Simulation summary

We ran LDA on As2SSb4Se2 in C2/m (remark: doubtful: it includes the strain energy of another functional's geometry) and found that its enthalpy of mixing ΔH_mix from the C2/m end members Sb4As2Se3 and Sb4As2S3 is -3.807 meV atom⁻¹.